Computed values

Within r2SCAN+rVV10, a Pt atom (in C8H12Pt; bonded to 3 C, and to N of the surface) of reacted Pt(MeCp)Me3 (split into C9H15Pt (on N and Si) and H (on N)) on bare β-Si3N4(0001) (coverage 0.67 per nm²) (remark: the surface is metastable, as it has a lower form; other products may be lower) is found to have a smallest bond length d(Pt–C) of 2.00 Å, a max. Pt-C bond distance of 2.21 Å, a bond length between adsorbate Pt and surface N of 2.16 Å and a perpendicular height above the outermost heavy atom of the adsorbate-free substrate of 1.8 Å.
Within DFT-r2SCAN, diffusion of interstitial Sb in pentatitanium trisilicide (space group P63/mcm, hexagonal) is found to have a m_Sb at the TS of 0 μ_B, a defect relaxation volume in the saddle-point configuration of 27.6 Å^3, a shortest Sb–Ti separation in the transition-state geometry of 2.44 Å and a shortest Sb–Si separation in the transition-state geometry of 2.97 Å.
the oxygen vacancy with an added hydrogen atom near the interface of orthorhombic Hf0.5Zr0.5O2(100) deposited on amorphous SiO2 (1.8 Å beyond interface 2, inside orthorhombic Hf0.5Zr0.5O2) was studied in TASK (remark: one site in one model; shallow levels aren't counted; the passivant doesn't stay bonded at the defect; its depth differs with its charge), where its stable charge q for EF at the VBM of orthorhombic Hf0.5Zr0.5O2 equals 3 e and its lowest-energy charge state with the Fermi level at the conduction-band minimum of orthorhombic Hf0.5Zr0.5O2 equals -1 e.
Within rev-vdW-DF2//r2SCAN+rVV10, the reaction Si(SiH3)4(g) → Si(SiH3)3* + SiH3* (dissociative adsorption) at neighbouring atoms of two dimers in one row (bare Si and bare Si) on otherwise H-covered Si(001)-2×1 (2.36 nm² cell) (remark: not checked against measurements) is found to have an adsorption energy before reaction, E(adsorbed) − E(separated) of -0.68 eV and an E(product) − E(separated reactants) of -2.84 eV.
Within r2SCAN ΔSCF on r2SCAN+rVV10 geometries, an N atom (bonded to N, and to 2 Cu of the surface) of intact adsorbed N2O on clean Cu(100) (surface concentration Γ = 0.99 nm⁻²) (remark: not checked against measurements; at best metastable, as a reacted form is lower) is found to have a N 1s XPS BE shift (ref. N bonded to N in N2O gas, adsorbate-free surface WF added) of -6.65 eV, an initial-state term of ΔEB(N 1s) relative to N bonded to N in gaseous N2O (adsorbate-free work function φ added to the surface EB) of -1.31 eV and a final-state part of ΔBE(N 1s) vs. N bonded to N in N2O(g) (work function Φ of the adsorbate-free surface added) of -5.34 eV.
The band of the antisymmetric C-H stretch of CH3 bonded to N (2 modes per cell) at the reacting site after the step NMe2* → NMe* + CH3* (earlier: NMe2 is adsorbed alone) on clean Mo(110) (cell area 1.1 nm²) was studied in DFT-PBEsol (remark: such values missed their lab check in r2SCAN+rVV10; the product may have lower forms), where its harmonic freq. (intensity-weighted avg.) equals 2980 cm-1.
gaseous SbH2I (name: dihydridoiodoantimony) was studied in binary-encounter-Bethe (BEB) theory on G0W0 levels//ωB97X-D3(BJ) (remark: not checked against measurements), where its kiz (Maxwellian, Te = 2 eV) equals 6.8e-16 m³/s, its kiz (Maxwellian, Te = 3 eV) equals 4.7e-15 m³/s, its kiz (Maxwellian, Te = 5 eV) equals 2.6e-14 m³/s and its kiz (Maxwellian, Te = 10 eV) equals 1.1e-13 m³/s.
Within r2SCAN+rVV10 on r2SCAN geometries, cleavage on the (10-10) plane of TiB2 (space group P6/mmm) (AlB2-type structure, with a stepped cut in a cell of 3.02 × 6.45 Å) (remark: not checked against measurements; r2SCAN probably overstates the clean faces' magnetism) is found to have a relaxed cleavage energy (sum over both faces, most stable structure found in r2SCAN) of 9.22 J/m2.
The reaction Se-Se + H2 → Se-H + H-Se of one molecule with one Se-Se bond in amorphous As2Se3 (at one 2.36 Å bond picked as typical, with the attacked Se bonded to 1 Se and 1 As, and the leaving Se to 1 Se and 1 As at an angle of 108° to the bond) was studied in transition-state theory on r2SCAN+rVV10 (remark: not checked against measurements; a learned potential made the glass; other bonds change too; may be several orders of magnitude too high; no tunnelling or back reaction), where its intrinsic rate constant at 25 °C with the molecule in place at the bond (log10 of the value in s⁻¹) equals -3.6 and its log10 per-bond rate (s⁻¹, equilibrated with 1 bar of gas, 25 °C) equals -19.4.
Within r2SCAN with HSE06 band edges, P on Ga's site in Ga7AlAs8 (space group F-43m) (an ordered alloy, on the 4a site with 4 As neighbours at a mean 2.46 Å, with the pure elements as reservoirs) (remark: not checked against measurements) is found to have a midgap formation energy of 2.70 eV and a favoured charge state with the Fermi energy at the middle of the band gap of 1 e.
The reaction Si-O + HBr → Si-Br + H-O of one molecule with one Si-O bond in a-HfSiO4 (single typical site: bond length 1.62 Å, Si under attack with 4 O neighbors, departing O with 2 Si neighbors and a bond angle of 138°) was studied in rev-vdW-DF2 on r2SCAN+rVV10 geometries (remark: not checked against measurements; a learned potential made the glass; the search is unsure in glasses with a metal), where its initial-state energy (molecule next to the bond) referenced to the free gas and the bare glass equals 0.31 eV.
Within DFT-r2SCAN, an O atom (bonded to 4 Zn; 3.36 Å from the defect) at an O vacancy (charge 0; the missing O was bonded to 4 Zn; nearest metals Zn at 1.7 Å, Zn at 1.8 Å, Zn at 1.9 Å, Zn at 2.1 Å and Zn at 3.2 Å) in indium zinc oxide (amorphous, 1 In per 5 Zn) (remark: not checked against measurements; a learned potential made the glass; it may ionize in a larger cell; with the core hole its sign may differ) is found to have an O 1s binding energy shift without final-state effects, relative to the O average in the defect-free film of 0.06 eV and a change in the atom's initial-state O 1s binding energy on introducing the defect of -0.04 eV.